Q: What does r2SCAN give for Ta2Au (P-1)?
A: The computed VBM–CBM gap is 0.00 eV.

Task: estimate the HSE06 result for the V-W-Ru compound VWRu (P4/nmm).
Answer: computed VBM–CBM gap 0.00 eV

Task: estimate the HSE06 result for the (10-10) surface of SrPtZn (P-62m) (18.8 Å film).
Answer: computed VBM–CBM gap 0.00 eV

Q: What does PBEsol give for a (100) slab of Ca-Pd-Au compound Ca3Pd2Au7 (C2/m) (13.5-Å-thick slab)?
A: The computed VBM–CBM gap is 0.00 eV.

Q: What does HSE12s give for the Ti-Mo-Ru compound Ti2Mo2Ru (I4/mmm)?
A: The computed VBM–CBM gap is 0.00 eV.

Q: What does HISS give for a (0001) slab of Fe-Ga compound Fe6Ga (R-3m) (5.7-Å-thick slab)?
A: The computed VBM–CBM gap is 0.00 eV.

Task: estimate the PBEsol+SOC result for the Zr-Ta-Co compound ZrTaCo4 (F-43m).
Answer: computed VBM–CBM gap 0.00 eV

Task: estimate the WC result for a (110) slab of Y-Sc-Zn compound Y2ScZn (P4mm) (7.3-Å-thick slab).
Answer: computed VBM–CBM gap 0.00 eV

Task: estimate the HSE06 result for a (11-20) slab of samarium thallium selenide (SmTlSe2) (R-3m) (4.2-Å-thick slab) (remark: doubtful).
Answer: computed VBM–CBM gap 1.22 eV

Task: estimate the MS1 result for tantalum vanadium silicide (TaV5Si2) (P-4m2).
Answer: computed VBM–CBM gap 0.00 eV

Q: What does HISS give for a (11-20) slab of sodium thallium chromium chloride (NaTl2CrCl6) (P-3m1) (6.9-Å-thick slab)?
A: The computed VBM–CBM gap is 4.50 eV.

Q: What does r2SCAN give for CaIr2SiGe (P4/nmm)?
A: The computed VBM–CBM gap is 0.00 eV.